Fe₅Pt₅Pd₂, (100) thin film, ca. 12 Å thick, in the ordered crystal's own setting by DFT-PBEsol → work function Φ 4.87 eV
Ag8Sn3 (C2/m), (100) surface, 4.5 Å film by optB88-vdW → work function Φ 4.44 eV
(100) LaRuCoB₂ surface (I4̄m2), 5.6-Å-thick slab by DFT-PBEsol → work function Φ 4.01 eV
(101) Ti₃InAl₂ surface (P4/mmm), 8.4-Å-thick slab by DFT-HSE06 → work function Φ 3.76 eV
(101̄1) Pt₃Zn₂ surface (R3̄m), 4.8-Å-thick slab by DFT (LDA) → work function Φ 4.93 eV
SnSi3C (Imm2), (010) surface, 3.8 Å film by DFT-r2SCAN → work function Φ 4.46 eV
(001) PtNiZn₃ surface (C2/c), 8.6-Å-thick slab by SG4 → work function Φ 4.72 eV
TaNbWRu (F-43m), (110) surface, 6.7 Å film by DFT-PBEsol → work function Φ 4.70 eV
(101̄0) TaAgS₂ surface (P6₃/mmc), 8.5-Å-thick slab by HISS+SOC (remark: doubtful) → work function Φ 4.37 eV
Li₂TeI₆, Li_{Te}⁰ in a sheet, 63-atom host supercell by DFT-PBEsol → work function Φ 6.18 eV
(100) YPt₃As surface (I4mm), 10.0-Å-thick slab by MS-B86bl → work function Φ 3.87 eV
(110) Sr₂MgAu surface (P4/mmm), 10.8-Å-thick slab by r2SCAN+SOC → work function Φ 2.56 eV
(110) Zr₂VN₂ surface (C2/m), 16.4-Å-thick slab by DFT (LDA) → work function Φ 2.45 eV
(001) Pt₇Ag₄ surface (C2/m), 6.7-Å-thick slab by SG4 → work function Φ 5.44 eV
(100) Zr₈Au surface (I4/mmm), 9.5-Å-thick slab by HISS → work function Φ 3.44 eV
ordered In₀.₇₅Ga₀.₂₅Se₀.₇₅S₀.₂₅, Pb_{Ga} in a sheet, site fraction 1/4 by r2SCAN+rVV10 → work function Φ 5.09 eV
(110) YAgCuIn surface (F4̄3m), 4.8-Å-thick slab by DFT-PBEsol → work function Φ 3.67 eV
Ag3TeSe4 (Pmn21), (010) surface, 14.5 Å film by DFT-PBEsol → work function Φ 5.39 eV
TiIr, (010) thin film, thickness ≈ 8 Å, indexed as {110} in the underlying tetragonal cell by DFT-r2SCAN → work function Φ 4.39 eV
(112̄0) Ni₃N surface (P6₃22), 11.4-Å-thick slab by DFT-PBEsol → work function Φ 4.64 eV
(101) V₈Sn surface (I4/mmm), 8.6-Å-thick slab by r2SCAN+SOC → work function Φ 3.65 eV
(110) Sc₂HfGa surface (P4/mmm), 9.0-Å-thick slab by DFT-HSE06 → work function Φ 3.63 eV
(110) NbPd₂ surface (I4/mmm), 11.8-Å-thick slab by SCAN+rVV10 → work function Φ 4.84 eV
(112̄0) BaCuSi surface (P6̄m2), 8.2-Å-thick slab by r2SCAN+SOC → work function Φ 2.84 eV